* Ru (0001), bare, reaction Ru(acac)2(CO)2 → Ru(acac)(CO)2* + acac* (Ru(acac)2(CO)2 = bis(acetylacetonato)dicarbonylruthenium) at a full inhibitor layer of acetic acid (bound by AcOH → C2H3O2* + ½ H2; 7.6 per nm²), less one molecule per cell,, 10 Pa gas pressure, 1.57 nm² cell: transition-state theory on r2SCAN+rVV10 (remark: not checked against measurements; a surface atom is drawn up, over an unknown barrier; from a constrained structure, not a true saddle; its electronic state is in doubt; the final products' energy is unknown; with estimated vibrations) lg(r<sub>net</sub> / s⁻¹) per site, competing pathways excluded, T = 150 °C -62.1, lg(r<sub>net</sub> / s⁻¹) per site, competing pathways excluded, T = 250 °C -50.9, lg(r<sub>net</sub> / s⁻¹) per site, competing pathways excluded, T = 350 °C -43.3
* a-HfO<sub>2</sub> with an OH site density of 6.7 sites/nm², reaction O-H* + Hf(NMe2)4 → O-Hf(NMe2)3* + HNMe2 (Hf(NMe2)4 = tetrakis(dimethylamido)hafnium) at a full inhibitor layer of pinacolborane (bound by HBpin + H* → BC6H12O2* + H2; 3.3 per nm²), less one molecule per cell,, 10 Pa gas pressure, 1.19 nm² cell: transition-state theory on optB88-vdW//r2SCAN+rVV10 (remark: not checked against measurements; a surface atom is drawn up, over an unknown barrier; an unconfirmed saddle; one patch of a glass that a learned potential made; the separated products may be too high; with estimated vibrations) lg(r<sub>net</sub> / s⁻¹) per site, competing pathways excluded, T = 150 °C -24.2, lg(r<sub>net</sub> / s⁻¹) per site, competing pathways excluded, T = 250 °C -20.6, lg(r<sub>net</sub> / s⁻¹) per site, competing pathways excluded, T = 350 °C -18.1